Calculated properties

Calculations on MnAuIn in I4mm with PET-OMat-S (machine-learned potential) yield a volume of 18.5 Å³/atom.